formula  space group  case  functional  remark  result
diffusion of the pair of substitutional Cl and a vacancy on Ni sites in bulk MnP-type NiSi  -  -  RPBE  not checked against measurements; the defect's lowest form includes an antisite, and might come apart  migration barrier 2.01 eV
gaseous Cr(CO)5(N2)  -  name: pentacarbonyl(dinitrogen)chromium  r2SCAN-D4//ωB97X-D3(BJ)  -  vertical ionization energy 8.52 eV
zincblende InP  -  substitutional Sr impurity at the In site (SrIn), -1 charge state, 1 × 10²⁰ defects per cm³, excluding phonon scattering by free carriers  r2SCAN + T-matrix and Boltzmann transport  this method missed its lab check on dopants that give free carriers; the defect's scattering is probably a little low  lattice thermal conductivity at 200 K 28.6 W/(m K); lattice thermal conductivity at 400 K 16.6 W/(m K); lattice thermal conductivity at 600 K 11.6 W/(m K)
4H-SiC  -  Au in an interstitial position (Auᵢ), 4H polytype, charge -1, on the Si site with 4 C at 1.88 to 1.89 Å, atom: Au with 4 C at 2.05 to 2.49 Å and 1 Si at 2.27 Å, part of the defect  HSE06 ΔSCF on r2SCAN geometries  such values missed their lab check, which had only other elements; the frozen core may make Au's shifts too large  core-level Au 4f binding-energy shift (relative to Au on Si's site at charge -3) 2.18 eV
FeSi-type RuSi  P213  interstitial Pt  DD-RSH-CAM  -  distance from the Pt atom to its nearest neighbour, Si (charge +1) 2.17 Å; distance from the Pt atom to its nearest neighbour, Si (charge 0) 2.17 Å; distance from the Pt atom to its nearest neighbour, Si (charge -1) 2.17 Å; distance from the Pt atom to its nearest neighbour, Si (charge -2) 2.17 Å
hydroxylated cubic bixbyite In₂O₃(111) (3.4 bridging OH/nm²)  -  C atom (in C6H18N3Sn; bonded to 3 H and N; one of 6 alike) of the adsorbed product of the step O-H* + Sn(NMe2)4 → O-Sn(NMe2)3* + HNMe2, surface coverage 0.56 nm⁻²  r2SCAN on r2SCAN+rVV10 geometries  the product may have lower forms  Bader charge of C (ground state) 0.28 e; Bader charge of C (with the core hole, counting its charge) -0.80 e; adsorbate's gain of Bader electrons with the core hole (which overstates the charge transfer) 0.18; range of the initial-state C 1s shifts over the like atoms (highest less lowest) 0.28 eV
bare Au(111)  -  reaction CoCp(CO)2 → Co(C5H5)(CO)* + CO* (dissociative adsorption), 1.16 nm² cell  r2SCAN+rVV10  -  Bader charge of the reacting Co atom at the transition state 0.72 e; Bader charge of the reacting C atom at the transition state 1.06 e
amorphous In-Ga-Zn-O (In:Ga:Zn = 2:1:2)  -  O atom (bonded to 2 In and 2 Zn; 3.92 Å from the defect) at interstitial H (charge +1; as a hydroxyl; nearest metals Zn at 2.5 Å, In at 2.6 Å, In at 2.7 Å, Zn at 2.9 Å and In at 3.1 Å)  r2SCAN meta-GGA  such values missed their lab check; a learned potential made the glass  quadrupole coupling C_Q of ¹⁷O 3.05 MHz; field-gradient asymmetry η 0.34
isolated slab with 8 metal-atom layers built from bulk P21/c Hf₀.₅Zr₀.₅O₂ in the (011) orientation  -  hafnium planes alternating with zirconium planes, each surface having 1 oxygen atom(s) per 38 Å² cell replaced with 2 chlorine atoms apiece  one-shot HSE06 on r2SCAN+rVV10 orbitals and geometries  not checked against measurements; the k-mesh can miss a band edge  ionisation energy (face with the higher vacuum level) 9.27 eV; ionisation energy (face with the lower vacuum level) 9.23 eV; electron affinity (face with the higher vacuum level) 3.93 eV; electron affinity (face with the lower vacuum level) 3.89 eV; calculated band gap (counting any surface states) 5.34 eV
hydroxylated α-cristobalite SiO₂(101) (single silanols, 4.9 OH/nm²)  -  reaction O-Zr(NEtMe)3* → O-ZrH(NEtMe)2* + MeN=CHMe (β-hydride elimination; following O-H* + Zr(NEtMe)4 → O-Zr(NEtMe)3* + HNEtMe; the grafted Zr is bonded to one O and one OH of the surface), simulation box cross-sectional area: 1.63 nm2  r2SCAN+rVV10  -  Zr-H distance at the transition state (a bond that the reaction forms) 2.06 Å; C-H distance at the transition state (a bond that the reaction breaks) 1.83 Å; Zr-N distance at the transition state (a bond that the reaction breaks) 2.31 Å; lower bound on the transition state's imaginary frequency 408 cm-1
HfF₄ (100)  -  ligand transfer F* + Zn(C2H5)2 → C2H5* + ZnF(C2H5), which hands C2H5 to a top Hf atom (originally bonded to 6 F), periodic surface cell, 1.52 nm² in area  transition-state theory on ωB97M-V//r2SCAN+rVV10  r2SCAN+rVV10 missed its lab check on barriers; a higher saddle may lie on the way; the barrier may be largely the molecule's release from another site; the products lie above the transition state  log10 of the rate constant of crossing the barrier in s⁻¹ (from the adsorbed state, 150 °C) 10.8; log10 of the rate constant of crossing the barrier in s⁻¹ (from the adsorbed state, 250 °C) 11.0; log10 of the rate constant of crossing the barrier in s⁻¹ (from the adsorbed state, 350 °C) 11.2
the aqueous cleavage of the Si-O bond of Si(CF3)(OH)2-OSiH3 (a cluster model of a low-k film or a silane's monolayer) by water  -  3 further explicit waters, in pure water, associative path  PBE0-D3(BJ)/SMD//B3LYP-D4  this method missed its lab check  Gibbs energy of the reactant complex relative to the separated reactants (25 °C) -0.3 kJ/mol; Gibbs energy of the first transition state relative to the separated reactants (Si-O forms, 25 °C) 28.8 kJ/mol; Gibbs energy of the first intermediate relative to the separated reactants (adduct, 25 °C) 23.8 kJ/mol; Gibbs energy of the second intermediate relative to the separated reactants (adduct, 25 °C) 40.7 kJ/mol; Gibbs energy of the third intermediate relative to the separated reactants (adduct, 25 °C) 39.8 kJ/mol; Gibbs energy of the fourth transition state relative to the separated reactants (Si-O breaks, 25 °C) 46.0 kJ/mol
8-formula-unit perovskite SrHfO₃ cell containing 1 W in place of Hf and 1 vacant Sr site  -  minimum-energy configuration among those sampled, fully optimized, P1 symmetry, a ≤ b ≤ c in pseudocubic notation  DFT-LDA  the same calculation in PBEsol on the r2SCAN+rVV10 structure missed its lab check  optical permittivity along a 4.62; optical permittivity along b 4.61; optical permittivity along c 4.67
O₂ adsorbed on β-Si₃N₄(0001) carrying 6.0 Cl atoms and 6.0 NH groups per square nanometre  -  not dissociated, surface concentration 0.67E14 cm-2  RPBE-D3//r2SCAN+rVV10  not checked against measurements  adsorption energy (negative if bound) -0.08 eV
complex of V(C₂H₅)Cl₃ with Zn(C₂H₅)Cl formed when VCl₄ and Zn(C₂H₅)₂ exchange ligands in the gas phase  -  S = 1/2  ωB97X-D3(BJ)  -  entropy at 298 K and 1 bar relative to the separated reactants -175.8 J/(mol K); V-C distance (additional bond between the two reactants) 2.44 Å; V-C Mayer bond order (additional bond between the two reactants) 0.24; V-H distance (additional bond between the two reactants) 2.05 Å; V-H Mayer bond order (additional bond between the two reactants) 0.19; Cl-Zn distance (shorter additional bond between the two reactants) 2.49 Å
amorphous In-Ga-Zn-O (In:Ga:Zn = 1:1:4)  -  O atom (bonded to 4 Zn; 3.91 Å from the defect) at interstitial H (charge -1; as a hydroxyl; nearest metals Ga at 2.5 Å, Zn at 2.6 Å, Zn at 2.6 Å, Zn at 2.9 Å and Ga at 2.9 Å)  HSE06 on r2SCAN geometries  such values missed their lab check; a learned potential made the glass; it may ionize in a larger cell; metals trap two of the electrons, and in HSE06 such forms are almost never as stable as charge +1  quadrupole coupling C_Q of ¹⁷O -2.70 MHz
clean c-TaN(100) with a distorted structure  -  N atom (bonded to 2 C and Si) of intact adsorbed SiH3(NiPr2), surface coverage 0.65 nm⁻²  r2SCAN ΔSCF on r2SCAN+rVV10 geometries  not checked against measurements; the thin slab distorts; the surface is metastable, as it has a lower form; the slab is probably too thin, so it may be 0.4 eV off; at best metastable, as a reacted form is lower  initial-state part of the N 1s shift (relative to N bonded to 2 C and Si in gaseous SiH3(NiPr2), after adding the adsorbate-free surface's work function) 0.98 eV
MoO₂F₂ adsorbed on Mo(110) already carrying 10.7 F adatoms per square nanometre  -  slab area 1.12 × 10⁻¹⁴ cm² per cell  rev-vdW-DF2  the layer rearranges into a higher form than its reference, and a lower one may exist; the layer has a lower arrangement that the search missed  shortest bond from adsorbate Mo to surface Mo 2.68 Å; shortest bond from adsorbate O to surface Mo 2.04 Å; Mo-F bond length within the adsorbate 1.87 Å; longest Mo-O bond length within the adsorbate 2.12 Å
polar orthorhombic (Pca21) ZrO2 with Ga on 6.25% of the cation sites and compensating vacancies on 1.56% of the O sites  -  (111) film at +2% biaxial strain, one quasi-random Zr30Ga2O63 cell, uniform polarization reversal with oxygen crossing the cation planes, through Pbcm  HSE06 on r2SCAN+rVV10 geometries  -  calculated band gap (at the transition state) 4.97 eV
IrO₂  P4₂/mnm, tetragonal  vacancy-mediated migration of Sc, substitutional on the Ir site, paired with V_Ir  PBEsol on r2SCAN geometries  not checked against measurements; activation energies built on it missed their lab check  migration barrier (along [110]) 4.60 eV; upper bound on the migration barrier (within the (001) plane) 4.72 eV; upper bound on the migration barrier (in all three dimensions) 4.91 eV; top of the highest hop in which the guest moves (above the lowest guest-vacancy pair) 2.18 eV
reaction Ti(N(CH3)2)2Cl2* → Ti(N(CH3)2)Cl2* + N(CH3)2* on Si-terminated C54-TiSi2(111) precovered with 7.3 CH3 per nm²  -  slab area 1.36 × 10⁻¹⁴ cm² per cell  rev-vdW-DF2  the layer has a lower arrangement that the search missed; the surface itself rearranges; counts from the reactant's rearranged layer; the top may be too high, as its layer is in a higher form than the reactant's; may include a further rebuilding of the surface; a lower path, on which other bonds change too, may exist  Ti-N distance in the transition state (breaking bond) 3.27 Å; magnitude of the transition state's imaginary frequency (rigid slab) 18 cm-1; net Bader charge on the adsorbate in the transition state -0.54 e; zero-point correction to the forward barrier 0.06 eV
HfB₂  P6/mmm, hexagonal  Ir impurity, element-rich limits at μi = μi(pure element) or where a vacancy formation energy reaches zero, other compounds neglected  optB86b-vdW on r2SCAN geometries  the same calculation in r2SCAN missed its lab check; may not be converged with the cell's size; this route is in doubt  equilibrium activation energy of diffusion by Hf vacancies, from its most stable site (Hf-rich) 11.33 eV; equilibrium activation energy of diffusion by Hf vacancies, from its most stable site (B-rich) 6.02 eV
first intermediate in the aqueous cleavage of the Si-O bond of Si(CH2OH)(OH)2-OSiH3 (a cluster model of a low-k film or a silane's monolayer) by H3PO4  -  3 further explicit waters, etchant at 1 mol/L, associative path; at this point: adduct  ωB97M-V/SMD//B3LYP-D4  -  Si-O Wiberg bond order (bond to the leaving group) 0.57; intrinsic atomic orbital charge on the central Si 1.75 e; intrinsic atomic orbital charge on the leaving O -1.03 e
Si  Fd3̄m, cubic  ordered substitutional alloy with Se occupying 1/16 of the Si sites, electrically neutral R3m cell of Si₁₅Se, shear loading along [112̄] on (111), fully relaxed apart from the imposed shear  r2SCAN meta-GGA  the structure may change to another form before the highest stress; the cell distorts with no load, and only one orientation of that was followed; a metastable form, as the cell has a lower one with no load  volume change (at 33.2% shear strain) -3.8 %; volume change (at 36.8% shear strain) -4.7 %; volume change (at 37.6% shear strain) -5.4 %; volume change (at 38.5% shear strain) -5.8 %; volume change (at 39.4% shear strain) -6.1 %; volume change (at 40.2% shear strain) -6.4 %
bare (0001)-oriented cobalt surface  -  C atom (bonded to H and 2 C, and to Co of the surface; one of 2 alike) of intact adsorbed Mo(C6H6)2, surface coverage 1.19 nm⁻²  r2SCAN ΔSCF on r2SCAN+rVV10 geometries  not checked against measurements; partly dissociated, with a bond stretched by over 18%  core-level C 1s binding-energy shift (relative to C bonded to H, 2 C and Mo in gaseous Mo(C6H6)2, after adding the adsorbate-free surface's work function) -1.21 eV; initial-state part of the C 1s shift (relative to C bonded to H, 2 C and Mo in gaseous Mo(C6H6)2, after adding the adsorbate-free surface's work function) 1.47 eV; final-state (screening) part of the C 1s shift (relative to C bonded to H, 2 C and Mo in gaseous Mo(C6H6)2, after adding the adsorbate-free surface's work function) -2.68 eV
solid Ga(C8H13O3)3 (C8H13O3 has SMILES CC([O-])=CC(=O)OC(C)(C)C)  -  hypothetical P21/c molecular crystal with 4 formula units in the primitive cell, packing taken from the Al analog  rev-vdW-DF2  -  mean Ga-O bond length 1.980 Å; shortest intermolecular H-H contact 2.03 Å; shortest intermolecular C-H contact 2.72 Å; shortest intermolecular O-H contact 2.49 Å
gaseous V(O)Me3  -  name: trimethyloxovanadium  binary-encounter-Bethe (BEB) theory on Hartree-Fock orbitals with an ωB97M-V threshold  not checked against measurements  total electron-impact ionization cross section at 12 eV 0.337 Å²; total electron-impact ionization cross section at 15 eV 1.31 Å²
reaction Ru(CH3NC(CH3)NCH2)(Me-amd)(CO)2* → Ru(Me-amd)(CO)2* + CH3NC(CH3)NCH2* on Al/Ru-terminated RuAl(110)  -  Me-amd: N,N'-dimethylacetamidinate  harmonic transition-state theory on optB88-vdW//rev-vdW-DF2  the same calculation in rev-vdW-DF2 missed its lab check on barriers; the barrier may be far too high, as the path may not begin at the reactant's lowest pose  log10 of the forward rate constant in s⁻¹ (200 °C) 4.1; log10 of the forward rate constant in s⁻¹ (300 °C) 5.7; log10 of the forward rate constant in s⁻¹ (400 °C) 6.8; log10 of the backward rate constant in s⁻¹ (300 °C, per site at unit coverages) 0.5
SiH₃CH₃* → SiH₂CH₃* + H* on O-precovered, Si-terminated tetragonal WSi₂(112) (12.9 O/nm²)  -  slab area 1.24 × 10⁻¹⁴ cm² per cell  harmonic transition-state theory on optB88-vdW//rev-vdW-DF2  the same calculation in rev-vdW-DF2 missed its lab check on clean surfaces' barriers; the surface itself rearranges; may include a further rebuilding of the surface  log10 of the forward rate constant in s⁻¹ (200 °C) 0.0; log10 of the forward rate constant in s⁻¹ (300 °C) 2.1; log10 of the forward rate constant in s⁻¹ (400 °C) 3.6; log10 of the backward rate constant in s⁻¹ (300 °C, per site at unit coverages) 1.8; log10 of the reaction probability per collision from the gas (300 °C, if the layer doesn't block it) -8.0
amorphous In-Ga-Zn oxide (In:Ga:Zn = 1:4:1)  -  metal with the most spin at an O vacancy holding one H (charge 0; with one electron trapped on metals)  r2SCAN meta-GGA  not checked against measurements; a learned potential made the glass; this method's Ga and In couplings were 30 to 70% too small in two measured radicals; the isotropic part lacks core polarization; such forms are almost never the stable ones; some sites may ionize in a larger cell; some sites have a separate and much higher structure than the next lower charge's  isotropic ⁶⁹Ga hyperfine coupling (mean over the 4 sites where it's bonded to 4 O) 2618 MHz
CoSi2  Fm-3m  interstitial F, most stable site, F next to 2 Si, host Co displaced off the lattice sites  r2SCAN meta-GGA  -  Bader charge of F -0.98 e; Bader volume of F 10.7 Å³
a-Al₂O₃/a-InGa₃Zn₂O₈ stack  -  O atom (bonded to 1 H at 0.98 Å, 1 Ga at 1.85 Å and 1 Zn at 2.00 Å; bonded to the added H; 1.6 Å into the amorphous InGa3Zn2O8 from the interface) at a Ga vacancy with added H (charge 0; 1.5 Å into the amorphous InGa3Zn2O8 from the interface) in a stack  r2SCAN ΔSCF on HSE06 geometries  atoms' shifts narrowly missed their lab check; one small model of the interface; includes a wider rearrangement of the stack; atoms move off their sites  core-level O 1s binding-energy shift (relative to the mean line inside the amorphous InGa3Zn2O8 without the defect) 1.82 eV